Computed values

Formula; Symmetry; System; Theory; Remark; Result
β-Si3N4; P63/m; Ge on N's site, charge -1, on the N site with 3 Si at 1.73 to 1.74 Å, atom: N with 3 Si at 1.69 to 1.77 Å, 2.8 Å from the defect; r2SCAN; -; "N Bader charge q (ground state) -2.33 e; N Bader charge variation ΔQ with respect to the perfect lattice 0.00 e"
OH-terminated α-cristobalite SiO2(101) bearing 4.9 single Si–OH groups per square nanometer; -; "N atom (in C9H27N3Sn; bonded to H, 2 C and Sn) of reacted Sn(iPr)(NMe2)3 (turned into C9H27N3Sn (with H2 from the slab, on O)), coverage 0.61 per nm²"; r2SCAN on r2SCAN+rVV10 geometries; other products may be lower; "ground-state QTAIM charge of N -1.21 e; final-state partial charge on N from Bader analysis, including the charge of the core hole -1.23 e; core-hole-induced increase in the adsorbate's Bader electron count (overestimates CT) 0.09"
2H-AlN; -; N-N pair (N_i–N_i), charge 0; r2SCAN; -; "Bader charge of one N atom 0.6 Å from the defect center (lower value of the 2 types at that distance) -0.83 e; net Bader charge of one nitrogen atom located 0.6 Å from the center of the defect, for the higher-valued of 2 kinds of site there -0.58 e; q_Bader(N) for one atom 1.7 Å from the defect center -1.44 e; q_Bader(Al) for one atom 2.0 Å from the defect center 2.41 e; q_Bader(Al) for one atom 2.1 Å from the defect center 2.38 e; q_Bader(Al) for one atom 2.3 Å from the defect center 2.42 e"